MnPt3O8 in C2/m, no. 12 by DFT-PBE -> magnetic moment 0.3 μB/atom
Ce2RuBiO6 in P4/mmm, no. 123 by DFT (LDA) (remark: doubtful) -> magnetic moment 0.1 μB/atom
RhCo2Ag in P3m1, no. 156 by SCAN -> magnetic moment 1.1 μB/atom
ZrVTe8 in P422, +0.5% uniaxial strain along [110] by DFT-PBEsol -> magnetic moment 0.1 μB/atom